Simulation summary

TaCu in Cmcm, on the lattice of TaIr by BEEF-vdW → mean density of states in a window of roughly ±0.2 eV centred on EF 1.241 states/eV per atom, mean carrier speed at the Fermi energy 2.290 10⁵ m/s
CoNi3Cu2 in P2/m by MACE-MPA-0 (machine-learned potential) → Hill shear modulus 80.83 GPa, E_Hill 209.9 GPa, νH 0.299, longitudinal acoustic velocity (polycrystalline average) 5.625 km s⁻¹, aggregate shear-wave velocity VS 3.014 km s⁻¹, Debye temperature from elastic wave velocities 447.1 K
Ga7N3As4 in R3 by PBEsol → cell volume per atom 16.9 Å³ per atom
D022 VAl3 in I4/mmm by optB88-vdW → min. optical phonon freq. at Γ (imag. as negative) 201.0 cm^-1